First-principles data

Calculations on the Na2BiCu4O8 (120) surface (space group P2/c) (slab: large) with RPBE (remark: relaxed again to an a axis 11% longer than its try's) yield a RPBE-calculated oxygen adsorption energy ΔE_O* of 2.76 eV, a RPBE adsorption energy of OOH of 4.05 eV and a relative adsorption energy E_ad(O) − E_ad(OOH) at the RPBE level of -1.29 eV.
Calculations on AgMgBeAlTe4 (space group Pc) (carriers: holes) with HSE06 yield a smallest principal hole effective mass (HSE06) of 0.35 m₀, a m_h* in the heaviest direction (HSE06) of 1.10 m₀, an assured DOS mass m_d* for holes from HSE06 of 0.56 m₀ and a minimum same-k energy spacing between the topmost valence band and the next near the valence band maximum in HSE06 of 0.05 eV.
With PBEsol, we obtain for KLiY2Ge2S6 (space group P21/m) a shear modulus of 17 GPa and a modulus of elasticity in tension of 41 GPa.
With r2SCAN, we obtain for C_i in NaPd6Ag (space group P6_3/mmc) a binding energy for single-C insertion of 0.11 eV and a change in cell volume induced by one extra carbon atom of 9.0 Å3.